Calculated properties

compound  space group  functional  density of states within about 0.4 eV of the Fermi level [states/eV per atom]  energy of mixing from ZrCu2Si2 and ZrAg2Si2 in the I4/mmm structure [meV/atom]
Zr2CuAg3Si4  C222  DFT (r2SCAN)  0.280  23.10